1. Mg-Co compound Mg13Co in C2/m, #12, neutral V_Mg (site 1 of 5), 28-atom host supercell, Mg-rich regime: PET-OMat-S (machine-learned potential) formation energy 0.6 eV